formula, space group, case, experiment, functional, remark, magnetic moment per atom [Bohr magnetons per atom]
PdFeOTe, Pmmn, spins parallel, -, DFT (r2SCAN), -, 0.96
CrNi2Al3, P4/mmm, -2% biaxial strain in the (001) plane, -, BEEF-vdW, not the ground state, 0.00
Mn3Cu3Se8, R-3m, collinear up-up-down state, -, WC, -, 0.20
EuTaSe4, C2/c, -, -, DFT (PBEsol), -, 1.07
Zr4Ir2Co, R-3m, under an applied pressure of 8 GPa, -, DFT (PBEsol), -, 0.11
NbMnFeGa, P-43m, -, -, HISS, -, 1.27
Co3Pt2PdNi2, Pmmm, "+2.4% uniaxial strain along [001], other dimensions held", -, DFT (r2SCAN), -, 1.11
Mn2Fe3Co5, P4/mmm, under an applied pressure of 6 GPa, -, DFT (PBEsol), -, 0.72
NbCo2, P63/mmc, under biaxial strain of -1.6% in the (0001) plane, -, hybrid DFT (HSE06), doubtful, 1.41
Ni3Fe, Pmmn, "-3% equibiaxial strain in (001), other strain components zero", "unstrained Ni3Fe (Cu3Au type, Pm-3m): saturation moment per atom 1.2 μB (ordered, approximate)", DFT (r2SCAN), -, 1.23
Mn3Sn, Pm-3n, at the lattice parameters of V3Sn, -, DFT (PBEsol), -, 1.73
TiRuNi3Co3, Amm2, at the lattice parameters of TiRuNi3Al3, -, OFR2, -, 0.84
Mg3MnO4, Cmmm, -, -, DFT (PBEsol), -, 0.00
Ni3Pt4Cu, P4/mmm, uniaxial strain ∥ [001]: +3%, -, DFT (LDA), -, 0.35
Co4PdCu, P-6, "uniaxial strain ∥ [11-20]: +1.6%, transverse dimensions constant", -, TM, -, 1.23
Mn4NO, I41md, -, -, PBEsol+SOC, not the ground state, 1.38
MnIrO4, P2/m, under biaxial strain of -2% in the (100) plane, -, r2SCAN+SOC, doubtful, 0.38
Cu2MnSiS3Se, Cm, at 7.5 GPa, -, DFT (r2SCAN), -, 0.62
CrMnPt6, P4/mmm, under biaxial strain of -2% in the (110) plane, -, DFT (PBEsol), -, 0.83
Co4PtAl3, P4mm, -, -, MS1, -, 0.71
cubic perovskite TlNiF3, -, -, "TlNiF3 (6H, P63/mmc): saturation moment per atom 0.084 μB (77 K)", r2SCAN+rVV10, -, 0.00
PtRe2Se2Te4, P-6m2, -, -, rev-vdW-DF2, -, 0.07
Co6PtNi2, P-3m1, -, -, AM05, -, 1.26
Fe6PtPd, Fm-3m, -, -, WC, -, 2.05